Simulation summary

a Ga vacancy near the interface of pseudomorphic In0.5Ga0.5As on InP(001), 5.2 Å into the In0.5Ga0.5As from interface 1, at a site bonded to 4 As by DFT-HSE06 (remark: one site in one model; a metastable level; a broken-symmetry spin state; this method missed its lab check) -> vertical charge transition level above the In$_{0.5}$Ga$_{0.5}$As VBM (charge -1 → -2) 0.37 eV, reorganisation energy released in charge state -2 after vertical charge transition from -1 0.14 eV, vertical charge transition level above the In$_{0.5}$Ga$_{0.5}$As VBM (charge -2 → -1) 0.12 eV, reorganisation energy released in charge state -1 after vertical charge transition from -2 0.11 eV, ΔQ (-1/-2) 3.3 amu^½ Å
interstitial O near the interface of Al2O3 on cation-terminated In0.5Ga0.5As(001), 0.8 Å into the In0.5Ga0.5As from interface 2, the lower cation-terminated (001) face of In0.5Ga0.5As against Al2O3, bonded to 1 As + 1 In at charge 0, bonded to 1 Ga + 2 In at charge -2 by DFT-HSE06 (remark: one site in one model; one charge is only metastable; this method missed its lab check) -> vertical charge transition level above the In$_{0.5}$Ga$_{0.5}$As VBM (charge -1 → -2) 0.21 eV, reorganisation energy released in charge state -2 after vertical charge transition from -1 0.35 eV, ΔQ (-1/-2) 3.2 amu^½ Å